DFT results

Task: estimate the r²SCAN+rVV10 result for a surface Ta atom (bonded to 10 Ta, and to Si of the adsorbate; level with the adsorbate-free surface's top heavy atom) beside reacted SiHMe3 (split into C3H9Si (on Ta) and H (on Ta)) on Ta(110) (clean surface) (coverage 0.81 per nm²) (remark: other products may be lower).
Answer: minimum Ta–Ta bond length 2.78 Å, max. Ta-Ta bond distance 3.30 Å and bond length between surface Ta and adsorbate Si 2.75 Å